With r2SCAN-D4//PBE0-D3(BJ), we obtain for the gas-phase reaction MoCl5(SMe2) → MoCl5 + Me2S (remark: this method missed its lab check) a bond dissociation enthalpy at 298 K of 82.2 kJ/mol.
With optB88-vdW//rev-vdW-DF2, we obtain for alpha-tungsten(VI) chloride (remark: not checked against measurements; has imaginary modes) an energy of formation of -1.12 eV per atom. In the lab, WCl6 (R-3) shows a formation enthalpy of -602.5 kJ/mol (298 K).
Calculations on the reaction Ru(EtCp)(dmpd)* + O* → Ru(cyclo[C(CH2CH2)CHCHCHCH])(dmpd)* + OH* on Ru(10-11) (dmpd: 2,4-dimethylpentadienyl) with RPBE//rev-vdW-DF2 yield an activation barrier from the separately adsorbed reactants of 1.43 eV.
With self-consistent HSE06 on r2SCAN+rVV10 geometries, we obtain for a zero-bias junction of w-Al0.67Sc0.33N(0001) with Ti-terminated TiN(111) on both sides (8-cation-layer film, minority cations ordered in zigzag chains, NaCl-type TiN electrodes strained to the film's lattice, monodomain, sharp interfaces) (remark: not checked against measurements; the electrode is strained by up to 5.6%; a hybrid is unreliable in the metal) an out-of-plane electric field in the film (negative if it opposes the polarization) of 6.6 MV/cm.
Calculations on a substitutional N impurity at the O site in IGZO [No. 160] (ordered arrangement assumed, charge q = -1, O-site local environment: 3 × Ga, 1 × Zn) with r2SCAN + T-matrix (remark: not checked against measurements; the defect's scattering is probably a little low; a weak resonance can come from the cell's size; the real, disordered material conducts heat much less well) yield a resonant phonon-scattering frequency of 2.4 THz.
With HSE, we obtain for the N interstitial in zinc blende gallium monoarsenide [No. 216] (defect charge 0, electron spin 1/2, point symmetry close to C_2v) a net spin on all the As atoms of 0.84 electrons, a net spin on all the Ga atoms of 0.09 electrons and a net spin on all the N atoms of 0.07 electrons.
Calculations on a 4-atom Ir cluster on Ag(111) (lowest form found, unreacted with the surface) with GGA-PBEsol (remark: the same calculation in r2SCAN+rVV10 missed its lab check) yield a binding energy per atom against isolated adatoms (positive if bound) of 1.96 eV, an energy to detach one atom as an isolated adatom of 3.15 eV, an energy per atom relative to the bulk metal of 2.55 eV, a binding energy per atom against free atoms (positive if bound) of 5.83 eV and an energy to split into adsorbed clusters of 2 and 2 atoms of 3.48 eV.
With PBE0-D3(BJ), we obtain for gaseous Hf(MeCp)(NEt2)3 a shortest Hf-C distance (centre to ligand) of 2.533 Å, a longest Hf-C distance (centre to ligand) of 2.547 Å, a shortest Hf-N distance (centre to ligand) of 2.042 Å, a longest Hf-N distance (centre to ligand) of 2.063 Å, an intrinsic atomic orbital charge on the central Hf of 1.32 e and a Bader charge on the central Hf of 2.38 e.